Computed values

crystal	case	functional	length of its Si-Si bond to the surface (before the kick) [Å]	length of the Si-Ge bond anchoring it to the surface prior to recoil [Å]	length of the O-Si bond anchoring it to the surface prior to recoil [Å]	length of the group's internal Si-H bond before the kick [Å]	length of the group's internal Si-O bond before the kick [Å]	net Bader charge on the group before the kick [e]
Si0.5Ge0.5(100)-(2×1), with one H on each dimer atom, then modified (added O: 0.8 per nm²)	recoil ejection of SiHO from the surface, kick along the outward normal to the group SiHO as a whole with ligands that it shared with its neighbours, which has 1 Si-Si, 1 Si-Ge and 1 O-Si bonds to the surface and whose Si lies 1.38 Å below the highest atom, 1.22 nm² cell at 0 K	DFT-r2SCAN	2.34	2.45	1.65	1.49	1.65	-0.72